formula; case; theory; remark; result
beta-Ga2O3; Pt(Ga), charge 0, spin 1/2, on the Ga site with 6 O at a mean 2.00 Å, about C1 symmetry, nucleus: O with 2 Ga at 1.84 to 1.95 Å and 1 Pt at 2.02 Å, 2.02 Å from the atom with the most spin; DD-PBE0 on HSE06 geometries; -; "¹⁷O isotropic hyperfine coupling constant -12.4 MHz; ¹⁷O dipolar hyperfine coupling T (A∥ = a_iso + 2T) -3.01 MHz; e²qQ/h for ¹⁷O 6.95 MHz; Voronoi atomic spin population ρ 0.015 electrons"
amorphous InZnO_x (In/Zn = 5/1); O atom (bonded to 2 In and 1 Zn at 1.93 to 2.16 Å), sample 5, generated by quenching, no defect introduced; r2SCAN; "such values missed their lab check; a learned potential made the glass"; "¹⁷O QCC (C_Q) -3.98 MHz; quadrupolar asymmetry parameter ηQ 0.32"